First-principles data

## a-SiO2 with 4.1 surface OH sites per nm², band of the antisymmetric Si-Cl stretch of Cl bonded to Si (one mode per cell) at the reacting site after the step O-H* + Si(nPr)Cl3 → O-Si(nPr)Cl2* + HCl, 1.5 nm² per periodic cell
r2SCAN+rVV10 results
remark: such values missed their lab check in r2SCAN+rVV10; one small patch, and a learned potential made the glass; the product may have lower forms
wave number (harmonic): 563 cm⁻¹
harmonic vibrational frequency upon H-to-D isotopic substitution: 561 cm⁻¹